Simulation summary

We ran r²SCAN+SOC on VTiN (P3m1, trigonal) and found that its density of states within about 0.2 eV of the Fermi level is 0.376 states/eV per atom and its mean Fermi velocity is 2.421 10⁵ m/s. We ran PBEsol+SOC on VBa2S2Se2 (I4/mmm, tetragonal) and found that its density of states within about 0.2 eV of the Fermi level is 0.458 states/eV per atom, its largest spin moment on one atom is 0.980 μB and its largest orbital moment on one atom, in size is 0.032 μB. When VSe2 (R3m, rhombohedral) is calculated with LDA, the density of states within about 0.2 eV of the Fermi level is 0.816 states/eV per atom, the mean Fermi velocity is 1.918 10⁵ m/s, the spin polarisation near the Fermi level is -18.57 % and the largest spin moment on one atom is 0.502 μB. When MoVS4 (Pm, monoclinic) (at the lattice parameters of ZrMoS4) is calculated with rVV10, the density of states within about 0.2 eV of the Fermi level is 0.586 states/eV per atom.